Computed values

DFT (r2SCAN) gives an O atom (neighbours Ga at 1.91 Å (which has 5 O), Zn at 1.92 Å (4 O), In at 2.13 Å (5 O)) in reduced-density amorphous InGaZnO4 (ρ = 5.53 g cm⁻³) (melt-quench model no. 2, without defects) (remark: not checked against measurements; a learned potential made the glass) an initial-state chemical shift of the O 1s binding energy from its mean in the defect-free film of -0.43 eV.